First-principles data

[r2SCAN meta-GGA] CuGdGe(0001) surface [P6₃/mmc, No. 194], a half layer of Gd termination above CuGe: average surface stress (f_xx + f_yy)/2 (positive in tension) = 0.3 N/m
[r2SCAN meta-GGA] VRhAs [Pnma], (210) surface, ending in As over V: average surface stress (f_xx + f_yy)/2 (positive in tension) = 2.3 N/m
[r2SCAN meta-GGA] bcc Cs(100) surface, a half layer of Cs termination above Cs: average surface stress (f_xx + f_yy)/2 (positive in tension) = 0.1 N/m
[r2SCAN meta-GGA] Mn2Ga5 [P4/mbm], (100) surface, ending in half a plane of Ga over Ga and Mn: average surface stress (f_xx + f_yy)/2 (positive in tension) = 1.1 N/m